InO(NO3) [P21/c]
functional: G0W0 from r²SCAN
computed electronic energy gap Eg in the G0W0 approximation: 4.63 eV

Si6Se [I-4m2]
functional: r²SCAN+rVV10
formation energy: -0.07 eV atom⁻¹

yellow-phase RbSnI3 [Pnma]
functional: r²SCAN+rVV10
computed lowest direct bandgap: 1.04 eV

BiAl(BO3)2 [R-3c]
functional: G0W0 with spin-orbit coupling
computed energy gap: 5.38 eV

ScCo2P2 [I4/mmm], H at an interstitial site
functional: r²SCAN
E_bind (single H interstitial): -1.06 eV
change in cell volume induced by one extra hydrogen atom: 2.8 Å^3
total magnetic moment of the cell with one extra H atom relative to the pristine cell: 0.06 Bohr magnetons

KLa2PTe2 [P-3m1]
functional: r²SCAN+rVV10
compression modulus: 40 GPa

Er3Ni13B2 [P6/mmm]
functional: r²SCAN
formation energy: -0.44 eV atom⁻¹

RbSnGeSiP3 [Cmc2_1]
functional: HSE06
computed energy gap: 1.83 eV